DFT results

Crystal; Theory; Remark; Static dielectric constant
a-Se49S33As18; DFT-r2SCAN; a learned potential made the glass; 8.27
amorphous Ge15Te51Se34; DFT-r2SCAN; a learned potential made the glass; 19.4
a-Ge35Te35Sn15Se15; DFT-r2SCAN; a learned potential made the glass; 34.7
amorphous Zn58Ge22W20 oxide; DFT-r2SCAN; a learned potential made the glass; 10.7